{"formula": "bond scission in adsorbed SiHSiH to give 2 SiH* on Ru(10-11)", "xc": "optB88-vdW//rev-vdW-DF2", "remark": "the same calculation in rev-vdW-DF2 missed its lab check; an adsorbate has partly split", "activation energy from the adsorbed reactant [eV]": 0.69}
{"formula": "the reaction NH3* → NH2* + H* on Mo(110) precovered with 8.0 O per nm²", "case": "1.12 nm² cell", "xc": "RPBE//rev-vdW-DF2", "activation energy from the adsorbed reactant [eV]": 1.13, "reverse barrier referenced to the products adsorbed separately [eV]": 1.21, "ΔETS relative to the clean surface (gas-phase reference for both) [eV]": 0.27}
{"formula": "surface reaction BN(ads) → B(ads) + N(ads) on Rh(111)", "xc": "rev-vdW-DF2", "remark": "this method missed its lab check", "activation energy from the adsorbed reactant [eV]": 1.15}
{"formula": "splitting of surface-bound SiIOC(CH3)(CHC(CH3)(O)) into surface-bound acac and SiI fragments on the RhSi(011) slab terminated by silicon (structure type MnP, cell edges b < a < c)", "case": "acac: acetylacetonate", "xc": "optB88-vdW//rev-vdW-DF2", "remark": "the same calculation in rev-vdW-DF2 missed its lab check", "activation energy from the adsorbed reactant [eV]": 1.38}
{"formula": "decomposition of an adsorbed EtCp ligand to adsorbed cyclo[C(CHCH3)CHCHCHCH] and adsorbed H on Co(0001)", "xc": "r²SCAN+rVV10//rev-vdW-DF2", "remark": "the same calculation in rev-vdW-DF2 missed its lab check", "activation energy from the adsorbed reactant [eV]": 0.54}
{"formula": "the reaction AlCpCl* → AlCl* + (Cp)* on Al/Co-terminated CoAl(110)", "xc": "RPBE//rev-vdW-DF2", "activation energy from the adsorbed reactant [eV]": 0.35}
{"formula": "reaction Mo((CH3)3CN)2(N(CH3)2)(NH2)* → Mo((CH3)3CN)2(HN(CH3)2)(NH)* on Mo/N-terminated β-Mo2N(001)", "xc": "r²SCAN+rVV10//rev-vdW-DF2", "remark": "the same calculation in rev-vdW-DF2 missed its lab check", "activation energy from the adsorbed reactant [eV]": 2.13}
{"formula": "elementary step CH3N* + * → CH3* + N* on NiSi2(111) with Si termination", "xc": "r²SCAN+rVV10//rev-vdW-DF2", "remark": "the same calculation in rev-vdW-DF2 missed its lab check", "activation energy from the adsorbed reactant [eV]": 2.25}